Computed values

Within r2SCAN+U, SrCoGe2O6 (P-31m) (remark: the magnetic order is undecided) is found to have a net spin moment of 0.30 μ_B/atom.

Within r2SCAN meta-GGA, Sr3Fe2ScO8 (P4/mmm) is found to have a net spin moment of 0.00 μ_B/atom.

ReCoNi4 (P-6) was studied in r2SCAN meta-GGA, where its net spin moment equals 0.00 μ_B/atom.

CrN (chromium(III) nitride) (P-3m1) was studied in r2SCAN meta-GGA, where its net spin moment equals 0.00 μ_B/atom.

Tm3Pt (Pm-3m) was studied in GGA-PBE (remark: 4f moments left out), where its net spin moment equals 0.00 μ_B/atom.

Within GGA-PBE, Ti2Co (I4/mcm) is found to have a net spin moment of 0.00 μ_B/atom.

Within GGA-PBE, GdPdSn (P-62m) is found to have a net spin moment of 0.00 μ_B/atom.

Within GGA-PBE, CrPdP (Pnma) is found to have a net spin moment of 1.00 μ_B/atom.

La2NiAlI (P-6m2) was studied in r2SCAN meta-GGA, where its net spin moment equals 0.00 μ_B/atom.

Within r2SCAN meta-GGA, Hf2Nb7B2C9 (Cmmm) is found to have a net spin moment of 0.00 μ_B/atom.

LuSF (P4/nmm) was studied in GGA-PBE, where its net spin moment equals 0.00 μ_B/atom.

Within r2SCAN meta-GGA, NpCoGa5 (P4/mmm) is found to have a net spin moment of 0.00 μ_B/atom.

Within r2SCAN meta-GGA, cubic strontium hafnium oxide is found to have a net spin moment of 0.00 μ_B/atom.

Within r2SCAN+rVV10, Ra3AsI3 (C2) is found to have a net spin moment of 0.00 μ_B/atom.

Within r2SCAN+rVV10, SnP3 (R-3m) is found to have a net spin moment of 0.00 μ_B/atom.

NaBH4 (F-43m) was studied in GGA-PBE, where its net spin moment equals 0.00 μ_B/atom.

Within r2SCAN+U, CsNiMnF6 (Imma) is found to have a net spin moment of 0.00 μ_B/atom.

Bi2CuO4Br (C2/m) was studied in r2SCAN+rVV10, where its net spin moment equals 0.00 μ_B/atom.

Within r2SCAN+rVV10, Tl2GeTe4 (I222) is found to have a net spin moment of 0.00 μ_B/atom.

Within GGA-PBE, L21 Fe2NbGa is found to have a net spin moment of 0.00 μ_B/atom.

Li2YScO4 (P2/c) was studied in GGA-PBEsol, where its net spin moment equals 0.00 μ_B/atom.

YFe4Rh2 (P42/mnm) was studied in r2SCAN meta-GGA, where its net spin moment equals 1.79 μ_B/atom.

Within r2SCAN meta-GGA, MnCuGe (Cmcm) is found to have a net spin moment of 0.00 μ_B/atom.

W2Ni3Si (R-3m) was studied in r2SCAN meta-GGA, where its net spin moment equals 0.21 μ_B/atom.